DFT results

Q: What does transition-state theory on optB88-vdW//r2SCAN+rVV10 give for the reaction Hf(NMe2)4 → HfC8H24N4(H)* (in which the surface's O-H bond parts, with what it took from the surface in brackets; Hf(NMe2)4 = tetrakis(dimethylamido)hafnium) at a full inhibitor layer of 1,2-ethanedithiol (bound by ethanedithiol + OH* → C2H5S2* + H2O; 3.3 per nm²) on amorphous HfO$_2$ surface bearing 6.7 OH groups per nm² (1.19 nm² cell, gas at 10 Pa) (remark: not checked against measurements; one patch of a glass that a learned potential made; other bonds change too; the product can fall back, so it assumes a further step that takes 1 s; with estimated vibrations)?
A: The log10 of the net turnover frequency in s⁻¹ at 150 °C, neglecting competing reactions is -5.2, the log10 of the net turnover frequency in s⁻¹ at 250 °C, neglecting competing reactions is -8.2 and the log10 of the net turnover frequency in s⁻¹ at 350 °C, neglecting competing reactions is -10.2.

Q: What does transition-state theory on optB88-vdW//r2SCAN+rVV10 give for the reaction O-H* + HfCp(OMe)3 → O-Hf(C5H5)(OMe)2* + MeOH (HfCp(OMe)3 = (cyclopentadienyl)trimethoxohafnium) on disordered RuO2 layer on Ru(0001), with 3.8 OH per nm² (a model of ruthenium's native oxide) (1.57 nm² cell, gas at 10 Pa) (remark: r2SCAN+rVV10 missed its lab check on sticking probabilities; a by-product's leaving isn't counted; a structure isn't fully relaxed; assumes that the by-product leaves before the product settles; includes a change of the surface's moments; includes a rearrangement of the surface; its electronic state is in doubt; no saddle was found; one patch of a glass that a learned potential made; the path is probably at a poor site; with estimated vibrations)?
A: The log10 of the net turnover frequency in s⁻¹ at 150 °C, neglecting competing reactions is -1.2, the log10 of the net turnover frequency in s⁻¹ at 250 °C, neglecting competing reactions is 2.3, the log10 of the net turnover frequency in s⁻¹ at 350 °C, neglecting competing reactions is 3.5 and the log10 of the net turnover frequency in s⁻¹ at 450 °C, neglecting competing reactions is 2.8.

Task: estimate the transition-state theory on HSE06-D3(BJ)//r2SCAN+rVV10 result for the reaction [C2H3O2]* + CoCp(CO)2 → [C2H3O2]Co(C5H5)(CO)* + CO (CoCp(CO)2 = dicarbonyl(cyclopentadienyl)cobalt) at a full inhibitor layer of acetic acid (bound by AcOH + OH* → C2H3O2* + H2O; 3.4 per nm²), less one molecule per cell, on amorphous SiO$_2$ surface bearing 4.1 OH groups per nm² (1.45 nm² cell, gas at 10 Pa) (remark: not checked against measurements; a structure isn't fully relaxed; an unconfirmed saddle; its electronic state is in doubt; one patch of a glass that a learned potential made; the slab has a lower form; with estimated vibrations).
Answer: log10 of the net turnover frequency in s⁻¹ at 150 °C, neglecting competing reactions -12.5, log10 of the net turnover frequency in s⁻¹ at 250 °C, neglecting competing reactions -10.2 and log10 of the net turnover frequency in s⁻¹ at 350 °C, neglecting competing reactions -8.6

Q: What does transition-state theory on rev-vdW-DF2//r2SCAN+rVV10 give for the reaction Si-H* + Hf(NEtMe)4 → Si-Hf(NEtMe)3* + HNEtMe (Hf(NEtMe)4 = tetrakis(ethylmethylamido)hafnium) on dimerized (100) face of Si$_{0.5}$Ge$_{0.5}$ (2×1 reconstruction, every dimer atom singly H-terminated) (1.22 nm² cell, gas at 10 Pa) (remark: this method missed its lab check on sticking probabilities; crowded by its periodic images; one random arrangement of the alloy; with estimated vibrations)?
A: The log10 of the net turnover frequency in s⁻¹ at 150 °C, neglecting competing reactions is -2.4, the log10 of the net turnover frequency in s⁻¹ at 250 °C, neglecting competing reactions is -2.8, the log10 of the net turnover frequency in s⁻¹ at 350 °C, neglecting competing reactions is -3.0 and the log10 of the net turnover frequency in s⁻¹ at 450 °C, neglecting competing reactions is -3.2.

Q: What does transition-state theory on rev-vdW-DF2//r2SCAN+rVV10 give for the reaction [C3H3N2]* + Ru(tmm)(CO)3 → [C3H3N2]Ru(tmm)(CO)2* + CO (Ru(tmm)(CO)3 = tricarbonyl(trimethylenemethane)ruthenium) at a full inhibitor layer of imidazole (bound by imidazole → C3H3N2* + ½ H2; 4.4 per nm²) on bare Ru(0001) slab (1.57 nm² cell, gas at 10 Pa) (remark: not checked against measurements; a spectator ligand has slipped on or left its metal; an unconfirmed saddle; the separated products may be too high; the top may be a constrained point on the way into the layer; with estimated vibrations)?
A: The log10 of the net turnover frequency in s⁻¹ at 150 °C, neglecting competing reactions is -12.8, the log10 of the net turnover frequency in s⁻¹ at 250 °C, neglecting competing reactions is -10.6 and the log10 of the net turnover frequency in s⁻¹ at 350 °C, neglecting competing reactions is -9.0.

Q: What does transition-state theory on r2SCAN+rVV10 give for the reaction pyridine → C5H4N* + H* (by C-H scission, on the surface's metal atoms) on bare TaN(100) (cubic, distorted) (1.54 nm² cell, gas at 10 Pa) (remark: this method missed its lab check on sticking probabilities; a structure isn't fully relaxed; assumes that the H is carried off; its electronic state is in doubt; the ideal slab's distortion is peculiar to this cell)?
A: The log10 of the net turnover frequency in s⁻¹ at 150 °C, neglecting competing reactions is -1.1, the log10 of the net turnover frequency in s⁻¹ at 250 °C, neglecting competing reactions is 1.8, the log10 of the net turnover frequency in s⁻¹ at 350 °C, neglecting competing reactions is 3.7 and the log10 of the net turnover frequency in s⁻¹ at 450 °C, neglecting competing reactions is 4.3.

Q: What does transition-state theory on rev-vdW-DF2//r2SCAN+rVV10 give for the reaction MoCl5 → MoCl4* + Cl* at a full inhibitor layer of FC6H4NH2 (bound by FC6H4NH2 + OH* → C6H5NF* + H2O; 3.6 per nm²), less one molecule per cell, on amorphous Al$_2$O$_3$ surface bearing 7.2 OH groups per nm² (1.11 nm² cell, gas at 10 Pa) (remark: not checked against measurements; an unconfirmed saddle; in the adsorbed product the ligand only bridges to the surface; one patch of a glass that a learned potential made; the product can fall back, so it assumes a further step that takes 1 s; the slab has a lower form; with estimated vibrations)?
A: The log10 of the net turnover frequency in s⁻¹ at 250 °C, neglecting competing reactions is -5.2, the log10 of the net turnover frequency in s⁻¹ at 400 °C, neglecting competing reactions is -7.1 and the log10 of the net turnover frequency in s⁻¹ at 550 °C, neglecting competing reactions is -8.3.

Q: What does transition-state theory on r2SCAN+rVV10 give for the reaction Mo(cht)(CO)3 → C10H7MoO3* + H* (by C-H scission, on the surface's metal atoms; Mo(cht)(CO)3 = tricarbonyl(cycloheptatriene)molybdenum) at a full inhibitor layer of bis(dimethylamino)dimethylsilane (bound by SiMe2(NMe2)2 → SiC4H12N* + C2H6N*; 1.1 per nm²), less one molecule per cell, on clean TiN(100) surface (1.78 nm² cell, gas at 10 Pa) (remark: not checked against measurements; assumes that the H is carried off; with estimated vibrations)?
A: The log10 of the net turnover frequency in s⁻¹ at 150 °C, neglecting competing reactions is -3.5, the log10 of the net turnover frequency in s⁻¹ at 250 °C, neglecting competing reactions is -0.4 and the log10 of the net turnover frequency in s⁻¹ at 350 °C, neglecting competing reactions is 1.8.

Q: What does transition-state theory on r2SCAN+rVV10 give for the reaction HfCp2Cl2 → Hf(C5H5)2Cl* + Cl* (HfCp2Cl2 = dichlorobis(cyclopentadienyl)hafnium) at a full inhibitor layer of butanethiol (bound by BuSH → C4H9S* + ½ H2; 6.1 per nm²) on bare W(110) slab (1.48 nm² cell, gas at 10 Pa) (remark: not checked against measurements; a structure isn't fully relaxed; a surface atom is drawn up, over an unknown barrier; from a constrained structure, not a true saddle; its electronic state is in doubt; the final products' energy is unknown; with estimated vibrations)?
A: The log10 of the net turnover frequency in s⁻¹ at 150 °C, neglecting competing reactions is -86.9, the log10 of the net turnover frequency in s⁻¹ at 250 °C, neglecting competing reactions is -70.6 and the log10 of the net turnover frequency in s⁻¹ at 350 °C, neglecting competing reactions is -59.6.

Task: estimate the transition-state theory on r2SCAN+rVV10 result for the reaction Si2H6 → SiH3* + SiH3* on H/Ge(100)-(2×1) at one H per dimer atom (1.28 nm² cell, gas at 10 Pa) (remark: this method missed its lab check on sticking probabilities; a lower path may exist; the product can fall back, so it assumes a further step that takes 1 s; with estimated vibrations).
Answer: log10 of the net turnover frequency in s⁻¹ at 150 °C, neglecting competing reactions -24.9, log10 of the net turnover frequency in s⁻¹ at 250 °C, neglecting competing reactions -21.9, log10 of the net turnover frequency in s⁻¹ at 350 °C, neglecting competing reactions -20.2 and log10 of the net turnover frequency in s⁻¹ at 450 °C, neglecting competing reactions -19.0

Q: What does transition-state theory on ωB97M-V//r2SCAN+rVV10 give for the reaction Ru(chd)(CO)2* + H2 → Ru(chd)(CO)(H2)* + CO on β-Si3N4(0001) with 6.0 OH and 6.0 NH per nm², carrying the product of Ru(chd)(CO)3 → Ru(chd)(CO)2* + CO (1.50 nm² cell, gas at 10 Pa) (remark: not checked against measurements; the reference surface relaxed to a lower form; the slab has a lower form; with estimated vibrations)?
A: The log10 of the net turnover frequency in s⁻¹ at 150 °C, neglecting competing reactions is -14.4, the log10 of the net turnover frequency in s⁻¹ at 250 °C, neglecting competing reactions is -11.0, the log10 of the net turnover frequency in s⁻¹ at 350 °C, neglecting competing reactions is -8.8 and the log10 of the net turnover frequency in s⁻¹ at 450 °C, neglecting competing reactions is -7.1.

Q: What does transition-state theory on rev-vdW-DF2//r2SCAN+rVV10 give for the reaction MoF6 → MoF5* + F* on hydroxylated (0001) surface of hexagonal La$_2$O$_3$ with 10.0 OH groups per nm² (1.20 nm² cell, gas at 10 Pa) (remark: this method missed its lab check on sticking probabilities; includes a surface proton's move; other bonds change too; the product can fall back, so it assumes a further step that takes 1 s; the slab has a lower form; the surface has many forms, and lower ones may exist)?
A: The log10 of the net turnover frequency in s⁻¹ at 150 °C, neglecting competing reactions is 1.7, the log10 of the net turnover frequency in s⁻¹ at 250 °C, neglecting competing reactions is 2.1, the log10 of the net turnover frequency in s⁻¹ at 350 °C, neglecting competing reactions is 2.3 and the log10 of the net turnover frequency in s⁻¹ at 450 °C, neglecting competing reactions is 2.4.

Task: estimate the transition-state theory on r2SCAN+rVV10 result for the reaction O-[C3H9Si]* + HfCl4 → O-HfCl3* + [C3H9Si]Cl at a full inhibitor layer of (dimethylamino)trimethylsilane (bound by SiMe3(NMe2) + H* → SiC3H9* + C2H7N; 3.4 per nm²) on Si(100)-(2×1), with one OH and one H on each dimer, and every OH on the same side of the row (1.18 nm² cell, gas at 10 Pa) (remark: not checked against measurements; from a constrained structure, not a true saddle; the final products' energy is unknown; with estimated vibrations).
Answer: log10 of the net turnover frequency in s⁻¹ at 150 °C, neglecting competing reactions -37.8, log10 of the net turnover frequency in s⁻¹ at 250 °C, neglecting competing reactions -30.8 and log10 of the net turnover frequency in s⁻¹ at 350 °C, neglecting competing reactions -26.0

Q: What does transition-state theory on rev-vdW-DF2//r2SCAN+rVV10 give for the reaction [C4H9S]* + TiBr4 → Br* + [C4H9S]TiBr3 at a full inhibitor layer of butanethiol (bound by BuSH → C4H9S* + ½ H2; 6.1 per nm²), less one molecule per cell, on bare Cu(111) slab (1.48 nm² cell, gas at 10 Pa) (remark: not checked against measurements; from a constrained structure, not a true saddle; the top may be a constrained point on the way into the layer; with estimated vibrations)?
A: The log10 of the net turnover frequency in s⁻¹ at 250 °C, neglecting competing reactions is -7.5, the log10 of the net turnover frequency in s⁻¹ at 400 °C, neglecting competing reactions is -5.8 and the log10 of the net turnover frequency in s⁻¹ at 550 °C, neglecting competing reactions is -4.7.

Q: What does transition-state theory on optB88-vdW//r2SCAN+rVV10 give for the reaction C2H3O2* + H2 → AcOH + H* at a full inhibitor layer of acetic acid (bound by AcOH → C2H3O2* + H*; 3.2 per nm²) on clean C54-TiSi$_2$(001) surface (1.57 nm² cell, gas at 10 Pa) (remark: r2SCAN+rVV10 missed its lab check on layers' densities and losses; other bonds change too; the loss may only thin the layer; the saddle covers only part of the step; the slab has a lower form)?
A: The log10 of the net turnover frequency in s⁻¹ at 150 °C, neglecting competing reactions is -11.2, the log10 of the net turnover frequency in s⁻¹ at 250 °C, neglecting competing reactions is -7.3, the log10 of the net turnover frequency in s⁻¹ at 350 °C, neglecting competing reactions is -4.7 and the log10 of the net turnover frequency in s⁻¹ at 450 °C, neglecting competing reactions is -3.1.

Q: What does transition-state theory on rev-vdW-DF2//r2SCAN+rVV10 give for the reaction Hf(MeCp)2Me2 → Hf(MeCp)2Me* + Me* (Hf(MeCp)2Me2 = dimethylbis(methylcyclopentadienyl)hafnium) on bare Mo(110) (1.12 nm² cell, gas at 10 Pa) (remark: this method missed its lab check on sticking probabilities; crowded by its periodic images; from a constrained structure, not a true saddle; other bonds change too; the adsorbed molecule has a nearly broken bond; the product can fall back, so it assumes a further step that takes 1 s; with estimated vibrations)?
A: The log10 of the net turnover frequency in s⁻¹ at 150 °C, neglecting competing reactions is 2.9, the log10 of the net turnover frequency in s⁻¹ at 250 °C, neglecting competing reactions is 3.5, the log10 of the net turnover frequency in s⁻¹ at 350 °C, neglecting competing reactions is 3.1 and the log10 of the net turnover frequency in s⁻¹ at 450 °C, neglecting competing reactions is 2.4.